DFT results

Task: estimate the optB88-vdW//rev-vdW-DF2 result for SiHF3* → SiHF2* + F* on Pt(111) (remark: not checked against measurements).
Answer: ΔE of reaction with adsorbates at infinite separation 1.14 eV

Q: What does optB88-vdW//rev-vdW-DF2 give for CHC* dissociation into CH* and C* on Mo/Si-terminated t-MoSi2(110) (remark: not checked against measurements)?
A: The ΔE of reaction with adsorbates at infinite separation is -1.05 eV.

Q: What does rev-vdW-DF2 give for the reaction Ru(CH3C(CH2)CH3)Cl3* → RuCl3* + CH3C(CH2)CH3* on Al/Ru-terminated RuAl(110) (remark: this method puts whole depositions too far uphill)?
A: The ΔE of reaction with adsorbates at infinite separation is 0.10 eV.

Q: What does r²SCAN+rVV10 give for the reaction F* + H* → HF(g) (recombinative desorption) at facing atoms of two dimer rows (Ge-F and Ge-H) on Ge(001) 2×1 surface without co-adsorbates (2.56 nm² cell) (remark: not checked against measurements)?
A: The ΔE to the non-interacting products (reaction energy) is 1.32 eV, the E_rxn, adsorbed final state, no desorption is 1.00 eV and the energy cost of desorbing the gaseous product from the surface is 0.32 eV.